Formula	Symmetry	Functional	Result
VAu4	Fmmm, no. 69	AM05	density of electronic states g(E) within roughly 0.4 eV on either side of the Fermi level 0.677 states/eV per atom
Hf8CoRhZn2	I4/mmm, no. 139	GAM	density of electronic states g(E) within roughly 0.4 eV on either side of the Fermi level 0.704 states/eV per atom; spin polarisation near the Fermi level -5.88 %; maximum local spin moment 1.203 Bohr magnetons; mixing energy relative to Hf4RhZn and Hf4CoZn in the P4/mmm structure 0.986 meV/atom